| Crystal | Symmetry | System | Theory | Remark | Classical migration barrier in the [001] direction (no zero-point correction) [eV] | Diffusion barrier along [001] with r2SCAN zero-point correction [eV] |
|---|---|---|---|---|---|---|
| tantalum nitride (TaN) | P-62m, No. 189 | S_i migration, at rest S takes a site of N and pushes that atom out | r2SCAN+rVV10 on rescaled r2SCAN geometries | not checked against measurements; the small cell strains the interstitial, raising its energy; the small cell strains the saddle, raising its energy; a lower path may have been missed | 4.70 | 4.68 |